Computed values

BaOSeZn (P6₃mc) by DFT (PBEsol) → elastic constant C13 35.38 GPa, elastic constant C33 77.09 GPa, elastic constant C44 26.60 GPa, Poisson's ratio (Hill average) 0.306, longitudinal speed of sound in a polycrystal 4.018 km/s, transverse speed of sound in a polycrystal 2.125 km/s
Ga₂Mg₂S₃Te₂ (P3̄m1) by rev-vdW-DF2 → elastic constant C13 12.82 GPa, elastic constant C33 51.38 GPa, elastic constant C44 14.81 GPa, Poisson's ratio (Hill average) 0.248
NaRhTe₂ (R3̄m) by HISS → elastic constant C13 25.18 GPa, elastic constant C33 55.20 GPa, elastic constant C44 15.97 GPa, Poisson's ratio (Hill average) 0.278, longitudinal speed of sound in a polycrystal 3.598 km/s, transverse speed of sound in a polycrystal 1.995 km/s
CsRbNa2S2 (P4mm) by DFT (PBEsol) → elastic constant C13 18.31 GPa, elastic constant C33 34.88 GPa, elastic constant C44 9.94 GPa, Poisson's ratio (Hill average) 0.286, longitudinal speed of sound in a polycrystal 3.491 km/s, transverse speed of sound in a polycrystal 1.911 km/s
AsClMg₂ (P4/mmm) by vdW-DF2 → elastic constant C13 21.53 GPa, elastic constant C33 108.0 GPa, elastic constant C44 33.57 GPa, Poisson's ratio (Hill average) 0.226, longitudinal speed of sound in a polycrystal 5.103 km/s, transverse speed of sound in a polycrystal 3.035 km/s
Cd2Mg2S3Se (R3m) by DFT (PBEsol) → elastic constant C13 39.33 GPa, elastic constant C33 90.01 GPa, elastic constant C44 14.41 GPa, Poisson's ratio (Hill average) 0.363, longitudinal speed of sound in a polycrystal 4.562 km/s, transverse speed of sound in a polycrystal 2.112 km/s
Cl₆MgSbTl (P312) by rVV10+SOC (remark: doubtful: it relaxed to a cell whose proportions differ from the given one's by over 8%) → elastic constant C13 16.37 GPa, elastic constant C33 18.10 GPa, elastic constant C44 9.31 GPa, Poisson's ratio (Hill average) 0.362, longitudinal speed of sound in a polycrystal 2.919 km/s, transverse speed of sound in a polycrystal 1.357 km/s
CuPt₂Ti (I4/mmm) by DFT (PBEsol) → elastic constant C13 187.1 GPa, elastic constant C33 324.9 GPa, elastic constant C44 122.6 GPa, Poisson's ratio (Hill average) 0.311, longitudinal speed of sound in a polycrystal 4.982 km/s, transverse speed of sound in a polycrystal 2.609 km/s
C₄GeHf₂Ti (P3m1) by DFT (PBEsol) → elastic constant C13 129.0 GPa, elastic constant C33 205.7 GPa, elastic constant C44 40.67 GPa, Poisson's ratio (Hill average) 0.365, longitudinal speed of sound in a polycrystal 5.359 km/s, transverse speed of sound in a polycrystal 2.471 km/s
CuIr₂ (I4/mmm) by DFT (PBEsol) → elastic constant C13 205.4 GPa, elastic constant C33 327.7 GPa, elastic constant C44 148.5 GPa, Drude plasma energy (mean over directions) 5.914 eV, Drude plasma energy (in the basal plane) 5.843 eV, Drude plasma energy (along c) 6.054 eV
FeGa (P6/mmm) by DFT (PBEsol) → elastic constant C13 56.84 GPa, elastic constant C33 270.3 GPa, elastic constant C44 55.17 GPa, largest spin moment on one atom 1.840 μB, Poisson's ratio (Hill average) 0.284, longitudinal speed of sound in a polycrystal 5.677 km/s
LuH2I (R-3m) by HSE06+D3(BJ) → elastic constant C13 7.95 GPa, elastic constant C33 65.51 GPa, elastic constant C44 13.40 GPa, Poisson's ratio (Hill average) 0.232
Ga₃In₃Lu₂N₈ (P3m1) by DFT (PBEsol) → elastic constant C13 99.81 GPa, elastic constant C33 256.2 GPa, elastic constant C44 42.13 GPa, Poisson's ratio (Hill average) 0.331, longitudinal speed of sound in a polycrystal 5.419 km/s, transverse speed of sound in a polycrystal 2.723 km/s
As₂HfO₈Sr (P3̄m1) by DFT (PBEsol) → elastic constant C13 29.67 GPa, elastic constant C33 99.13 GPa, elastic constant C44 36.56 GPa, Poisson's ratio (Hill average) 0.283, longitudinal speed of sound in a polycrystal 4.931 km/s, transverse speed of sound in a polycrystal 2.715 km/s
Na2CdI4 (I-42m) by DFT (PBEsol) → elastic constant C13 3.40 GPa, elastic constant C33 3.12 GPa, elastic constant C44 1.29 GPa, Poisson's ratio (Hill average) 0.397, longitudinal speed of sound in a polycrystal 1.130 km/s, transverse speed of sound in a polycrystal 0.468 km/s
HfSnTiW (P4mm) by DFT (PBEsol) → elastic constant C13 121.9 GPa, elastic constant C33 206.4 GPa, elastic constant C44 81.34 GPa, Drude plasma energy (mean over directions) 3.514 eV, Drude plasma energy (in the basal plane) 3.377 eV, Drude plasma energy (along c) 3.773 eV
AlAsGa₂P₂ (I4̄m2) by DFT (LDA) → elastic constant C13 63.97 GPa, elastic constant C33 128.6 GPa, elastic constant C44 61.36 GPa, Poisson's ratio (Hill average) 0.265, Vickers hardness (empirical estimate) 7.259 GPa, longitudinal speed of sound in a polycrystal 6.102 km/s
Al₃InTe₄ (P6₃mc) by HSE06+D3(BJ) → elastic constant C13 12.37 GPa, elastic constant C33 43.33 GPa, elastic constant C44 13.19 GPa, Poisson's ratio (Hill average) 0.238
PdAuAgIn (I-4m2) by DFT (PBEsol) → elastic constant C13 135.0 GPa, elastic constant C33 164.7 GPa, elastic constant C44 52.49 GPa, Poisson's ratio (Hill average) 0.398, longitudinal speed of sound in a polycrystal 3.775 km/s, transverse speed of sound in a polycrystal 1.553 km/s
Ag₂SrTe₂ (I4/mmm) by DFT (PBEsol) → elastic constant C13 34.46 GPa, elastic constant C33 96.67 GPa, elastic constant C44 8.73 GPa, Poisson's ratio (Hill average) 0.356, longitudinal speed of sound in a polycrystal 3.196 km/s, transverse speed of sound in a polycrystal 1.510 km/s
HfMo₃S₅Te₃ (P3m1) by HSE06+D3(BJ) → elastic constant C13 16.02 GPa, elastic constant C33 93.70 GPa, elastic constant C44 27.19 GPa, largest spin moment on one atom 0.300 μB, Poisson's ratio (Hill average) 0.246
Ru₃Zn (P4/mmm) by hybrid DFT (HSE06) → elastic constant C13 212.4 GPa, elastic constant C33 268.8 GPa, elastic constant C44 163.9 GPa, Poisson's ratio (Hill average) 0.301, longitudinal speed of sound in a polycrystal 5.934 km/s, transverse speed of sound in a polycrystal 3.163 km/s
Lu2Al2GaN5 (R-3m) by DFT (PBEsol) → elastic constant C13 95.89 GPa, elastic constant C33 459.0 GPa, elastic constant C44 104.4 GPa, Poisson's ratio (Hill average) 0.275, longitudinal speed of sound in a polycrystal 6.505 km/s, transverse speed of sound in a polycrystal 3.623 km/s
Fe₂Nb₅Ta (I4/mmm) by DFT (r2SCAN) → elastic constant C13 131.8 GPa, elastic constant C33 250.7 GPa, elastic constant C44 58.91 GPa, largest spin moment on one atom 2.073 μB, Poisson's ratio (Hill average) 0.353, longitudinal speed of sound in a polycrystal 5.087 km/s